Computed values

Calculations on boron arsenide (F-43m) (under a constant hydrostatic tension of 2 GPa, in tension along [100], other stresses relaxed, stress and strain counted from the hydrostatic state) with r²SCAN yield a bond distance r_B–As (bond with the largest elongation, ε_tensile = 12.5%) of 2.158 Å, a bond distance r_B–As (bond with the largest elongation, ε_tensile = 15%) of 2.176 Å, a bond distance r_B–As (bond with the largest elongation, ε_tensile = 17.5%) of 2.196 Å, a bond distance r_B–As (bond with the largest elongation, ε_tensile = 20%) of 2.217 Å, a bond distance r_B–As (bond with the largest elongation, ε_tensile = 22.5%) of 2.239 Å and a bond distance r_B–As (bond with the largest elongation, ε_tensile = 25%) of 2.261 Å.